Simulation summary

At the HSE06 hybrid DFT level, P_S (next to 2 Cd and 2 Hg) in Cd2HgZnS4 (P-4m2) (1/16 substitution) shows a computed occupied-unoccupied gap of 0.000 eV.
According to mBEEF, Os_Ru in C54 RuAl2 (1/8 substitution) has a computed occupied-unoccupied gap of 0.182 eV.
According to HSE06 hybrid DFT, Sn_Se in tiemannite (mercury selenide) (x_Sn = 12.5%) has a computed occupied-unoccupied gap of 0.000 eV.
At the HSE06 hybrid DFT level, Pt substituting for Zn in wurtzite ZnS (P63mc) (1 in 18) shows a computed occupied-unoccupied gap of 1.294 eV, a total magnetic moment per cell of 2 Bohr magnetons and a max. atomic spin moment ms of 0.981 Bohr magnetons.
According to DD-RSH-CAM, a neutral As vacancy in Cs2AsTe3 (P21/c) (24-atom cell) has a computed occupied-unoccupied gap of 1.010 eV, a total magnetic moment per cell of 1 Bohr magnetons and a max. atomic spin moment ms of 0.233 Bohr magnetons.
According to DFT-LDA, a neutral N vacancy (site 4 of 4) in ScIn6GaN8 (C2/m) (32-atom cell) has a computed occupied-unoccupied gap of 0.000 eV.
According to r2SCAN+rVV10, Ni_Au in AuTlS2 (P4/mbm) (1/8 substitution) has a computed occupied-unoccupied gap of 0.000 eV.
At the HSE06 hybrid DFT level, P_S (site 4 of 4) in Pb2SnS2Se (Pm) (1/8 substitution) shows a computed occupied-unoccupied gap of 0.000 eV.
At the DFT-LDA level, As_O in spinel zinc gallate (Fd-3m) (1/16 substitution) shows a computed occupied-unoccupied gap of 0.000 eV.
At the HSE06 hybrid DFT level, neutral V_Sb in In4As3Sb (P-4m2) (supercell size: 32 atoms) shows a computed occupied-unoccupied gap of 0.000 eV.
According to DFT (PBEsol), neutral Ge_Cd in Cd2GeSe4 (I-42m) (supercell size: 35 atoms) has a computed occupied-unoccupied gap of 0.609 eV.
At the DFT (PBEsol) level, Mo substituting for Ru in RuCuAl (F-43m) (25% Mo) (remark: doubtful: the moment doesn't fit the electron count, so bands are partly filled on this k-mesh) shows a computed occupied-unoccupied gap of 0.000 eV.
At the PBEsol+SOC level, Fe_Mg in magnesium sesquicarbide (Pnnm) (1/16 substitution) shows a computed occupied-unoccupied gap of 0.056 eV.
At the HLE16 level, MgNi2O5 (C2221) shows a computed occupied-unoccupied gap of 0.115 eV.
At the DFT (PBEsol) level, Li_Cu in roquesite (copper indium sulfide) (1/8 substitution) shows a computed occupied-unoccupied gap of 0.149 eV and a computed max. energy gap near EF of 0.374 eV. When undoped CuInS2 (chalcopyrite, I-42d) is measured, the band gap is 1.54 eV (298 K).
According to HSE06 hybrid DFT, Li2FeBr4 (Cmmm) has a computed occupied-unoccupied gap of 3.352 eV and a max. atomic spin moment ms of 3.703 Bohr magnetons.